Task: estimate the r2SCAN, with independent particles result for Mg₁₉Zn₈N₁₈ [I4/mmm, No. 139] (gap: own, wavelength: 193, period: 100, width: 30, height: 150).
Answer: film's refractive index n at 193 nm 1.65 and film's extinction coefficient k at 193 nm 1.30

Task: estimate the r2SCAN with the gap of HSE06, with independent particles result for NbVO5 [Pnma] (gap: HSE06, wavelength: 193, period: 100, width: 30, height: 150).
Answer: film's refractive index n at 193 nm 1.58 and film's extinction coefficient k at 193 nm 1.35

Q: What does r2SCAN with the gap of G₀W₀@r2SCAN, with independent particles give for NaLiYScSeS₃ [R3m, No. 160] (gap: G0W0, wavelength: 193, period: 100, width: 30, height: 150)?
A: The film's refractive index n at 193 nm is 2.27 and the film's extinction coefficient k at 193 nm is 1.32.

Task: estimate the r2SCAN with the gap of HSE06, with independent particles result for InRhO₃ perovskite (gap: HSE06, wavelength: 193, period: 100, width: 30, height: 150).
Answer: film's refractive index n at 193 nm 2.32 and film's extinction coefficient k at 193 nm 1.58

Q: What does r2SCAN with the gap of HSE06, with independent particles give for TiSnO4 [P-421m] (gap: HSE06, wavelength: 193, period: 100, width: 30, height: 150)?
A: The film's refractive index n at 193 nm is 1.90 and the film's extinction coefficient k at 193 nm is 1.02.

Task: estimate the r2SCAN with the gap of HSE06, with independent particles result for PbV2O6 [C2/m] (gap: HSE06, wavelength: 193, period: 100, width: 30, height: 150).
Answer: film's refractive index n at 193 nm 2.43 and film's extinction coefficient k at 193 nm 1.18

Task: estimate the r2SCAN with the gap of HSE06, with independent particles result for KAg2SbS4 [I-42m] (gap: HSE06, wavelength: 193, period: 100, width: 30, height: 150).
Answer: film's refractive index n at 193 nm 1.96 and film's extinction coefficient k at 193 nm 1.42

Task: estimate the r2SCAN with the gap of G₀W₀@r2SCAN, with independent particles result for orthorhombic ZnSnN2 [Pna21] (gap: G0W0, wavelength: 193, period: 100, width: 30, height: 150).
Answer: film's refractive index n at 193 nm 2.39 and film's extinction coefficient k at 193 nm 1.02

Q: What does r2SCAN+U with the gap of HSE06, with independent particles give for CrTi₂V₂O₈ [P1, No. 1] (gap: HSE06, wavelength: 193, period: 100, width: 36, height: 150)?
A: The film's refractive index n at 193 nm is 2.26 and the film's extinction coefficient k at 193 nm is 1.12.

Q: What does r2SCAN+U with the gap of HSE06, with independent particles give for NaNbSb2O6 [Pa-3] (gap: HSE06, wavelength: 193, period: 100, width: 30, height: 150)?
A: The film's refractive index n at 193 nm is 2.06 and the film's extinction coefficient k at 193 nm is 1.17.

Task: estimate the r2SCAN+rVV10 with the gap of G₀W₀@r2SCAN, with independent particles result for Sb3AsO6 [P21] (gap: G0W0, wavelength: 193, period: 100, width: 30, height: 150).
Answer: film's refractive index n at 193 nm 2.61 and film's extinction coefficient k at 193 nm 1.18

Task: estimate the r2SCAN with the gap of HSE06, with independent particles result for MgPdF6 [Pn-3] (gap: HSE06, wavelength: 193, period: 100, width: 30, height: 150).
Answer: film's refractive index n at 193 nm 2.28 and film's extinction coefficient k at 193 nm 0.81

Q: What does r2SCAN with the gap of G₀W₀@r2SCAN, with independent particles give for CaY₄ReIr₂AlH₂₄ [R3m, No. 160] (gap: G0W0, wavelength: 193, period: 100, width: 30, height: 150)?
A: The film's refractive index n at 193 nm is 2.57 and the film's extinction coefficient k at 193 nm is 1.08.

Q: What does r2SCAN with the gap of G₀W₀@r2SCAN, with independent particles give for NaNbSiO₅ [P2₁/c, No. 14] (gap: G0W0, wavelength: 193, period: 100, width: 30, height: 150)?
A: The film's refractive index n at 193 nm is 2.73 and the film's extinction coefficient k at 193 nm is 0.37.

Task: estimate the r2SCAN with the gap of VASP's r2SCAN, with independent particles result for Zn₇InCrSn₃ON₁₁ [Pmn2₁, No. 31] (gap: own, wavelength: 193, period: 100, width: 30, height: 150).
Answer: film's refractive index n at 193 nm 2.01 and film's extinction coefficient k at 193 nm 1.26

Q: What does r2SCAN with the gap of HSE06, with independent particles give for Ca₅MgZn₈O₂N₈ [P6₃mc, No. 186] (gap: HSE06, wavelength: 193, period: 100, width: 30, height: 170)?
A: The film's refractive index n at 193 nm is 2.21 and the film's extinction coefficient k at 193 nm is 1.18.